Computed values

single In atom on freestanding monolayer 1H-MoS2 with one Mo and three adjacent S atoms removed from the upper face, where the adatom comes to rest after approaching the upper face by r2SCAN+rVV10 (remark: this method missed its lab check) → z coordinate relative to the sheet's mid-plane 2.72 Å
CO2* → CO* + O* on N/Ti-terminated TiN(100) by rev-vdW-DF2 (remark: this method missed its lab check) → activation energy (Ea) relative to the adsorbed reactant state 0.63 eV, ETS relative to the gas-phase reactant -0.25 eV
an adlayer of Cp on Si-terminated IrSi(011) (axes b < a < c), 1.57 nm² cell by optB88-vdW//rev-vdW-DF2 (remark: not checked against measurements) → ΔEf per adsorbate at 0.6 nm^-2 vs. CH4(g) and H2(g), mean 4.94 eV, ΔEf per adsorbate at 1.3 nm^-2 vs. CH4(g) and H2(g), mean 4.90 eV, ΔEf per adsorbate at 1.9 nm^-2 vs. CH4(g) and H2(g), mean 4.87 eV, ΔEf per adsorbate at 2.5 nm^-2 vs. CH4(g) and H2(g), mean 4.83 eV, ΔEf per adsorbate at 3.2 nm^-2 vs. CH4(g) and H2(g), mean 5.00 eV, ΔEf per adsorbate at 3.8 nm^-2 vs. CH4(g) and H2(g), mean 5.12 eV
reaction Ru(acac)3(g) + 2 AlH3(N(CH3)3)(g) → Ru(s) + 2 AlH2(acac)(g) + Hacac(g) + 2 N(CH3)3(g) + 1/2 H2(g), Hacac: acetylacetone (enol), acac: acetylacetonate by RPBE//rev-vdW-DF2 (remark: this method missed its lab check, putting depositions too far uphill) → ΔE_rxn (electronic) -3.90 eV, Gibbs free energy of reaction at 200 °C and 1 bar partial pressure of each gas -5.90 eV, Gibbs free energy of reaction at 300 °C and 1 bar partial pressure of each gas -6.29 eV, Gibbs free energy of reaction at 400 °C and 1 bar partial pressure of each gas -6.68 eV
F-terminated wurtzite ZnO(10-10) with 11.9 F/nm², reaction Zn(SCH3)* + F* → Zn vacancy + ZnF(SCH3)(g) at a top Zn atom (originally bonded to 4 F and 1 O), 1.34 nm² supercell by ωB97M-V//r2SCAN+rVV10 (remark: not checked against measurements; the surface is metastable, as it has a lower form) → energy cost of releasing the etch product from the surface into the gas phase 3.02 eV
dissociation step *CH2NH2 → *CH2 + *NH2 on the (110) facet of CoAl terminated by both Al and Co by harmonic transition-state theory on optB88-vdW//rev-vdW-DF2 (remark: the same calculation in rev-vdW-DF2 missed its lab check on barriers) → log10(kf/s⁻¹) at 200 °C 7.4, log10(kf/s⁻¹) at 300 °C 8.5, log10(kf/s⁻¹) at 400 °C 9.3, base-10 logarithm of the per-site reverse rate constant in s⁻¹ at 300 °C and unit coverages 4.1
zinc-blende ZnTe, Ge incorporated on the Zn sublattice (GeZn) by r2SCAN+rVV10 with HSE06 band edges (remark: a charge may not be stable; spin-orbit coupling matters here, and is left out) → (0/2-) CTL above the VBM 2.25 eV, (0/2-) CTL below the CBM 0.07 eV
amorphous SiO2 surface bearing 4.1 OH groups per nm², reaction O-H* + AlCl3 → O-AlCl2* + HCl, surface cell area 1.45 nm², p = 10 Pa by transition-state theory on optB88-vdW//r2SCAN+rVV10 (remark: r2SCAN+rVV10 missed its lab check on sticking probabilities; one patch of a glass that a learned potential made; the adsorbed and transition states count from slightly different forms of the surface; the slab has a lower form) → Arrhenius activation energy of the reaction from the adsorbed state at 250 °C 0.63 eV, log10[k(250 °C)/s⁻¹] for the adsorbed precursor state reacting 5.8
amorphous HfO2 surface bearing 6.7 OH groups per nm², reaction C3H9OSi* + H* → C3H10OSi at a full inhibitor layer of (diethylamino)trimethylsilane (bound by SiMe3(NEt2) + H* → SiC3H9* + C4H11N; 2.5 per nm²), surface cell area 1.19 nm² by transition-state theory on rev-vdW-DF2//r2SCAN+rVV10 (remark: r2SCAN+rVV10 missed its lab check on layers' densities and losses; one patch of a glass that a learned potential made) → forward Arrhenius activation energy at 250 °C 1.09 eV, log10[k₊ (s⁻¹)] for the forward reaction at 250 °C 3.0, log10 of the rate constant of the reverse reaction in s⁻¹ at 250 °C 11.8, Ea,des of the gaseous product at 250 °C (Arrhenius) 0.70 eV, 250 °C desorption rate constant of the gaseous product, as log10(k/s⁻¹) 11.3
hexagonal Zr5RuSb3 in P63/mcm, No. 193, DFT-r2SCAN optimised crystal structure by r2SCAN + spin-orbit coupling → ρ₀λ product along a (constant mean free path approximation) 27.7 ×10⁻¹⁶ Ω m², (ρ₀λ)_c, constant mean free path 14.1 ×10⁻¹⁶ Ω m², ratio λ/⟨σ⟩ of mean free path to direction-averaged conductivity (constant λ) 21.0 ×10⁻¹⁶ Ω m²
the reaction CH3NH2* → CH3NH* + H* on Si-terminated TaSi2(10-12) by harmonic transition-state theory on optB88-vdW//rev-vdW-DF2 (remark: the same calculation in rev-vdW-DF2 missed its lab check on barriers) → log10(kf/s⁻¹) at 200 °C 4.8, log10(kf/s⁻¹) at 300 °C 6.2, log10(kf/s⁻¹) at 400 °C 7.3, base-10 logarithm of the per-site reverse rate constant in s⁻¹ at 300 °C and unit coverages -0.8, log10 of the reactive sticking probability at 300 °C -2.3
F + Na system (two neutral atoms in free space), lowest electronic state found, relative to the separated-atom limit by scalar-relativistic PBE0 (remark: not checked against measurements) → energy relative to the separated atoms at R = 0.1 Å 7566.5 eV, energy relative to the separated atoms at R = 0.125 Å 5307.7 eV, energy relative to the separated atoms at R = 0.15 Å 3915.6 eV, energy relative to the separated atoms at R = 0.2 Å 2366.4 eV, energy relative to the separated atoms at R = 0.25 Å 1547.9 eV, energy relative to the separated atoms at R = 0.3 Å 1045.6 eV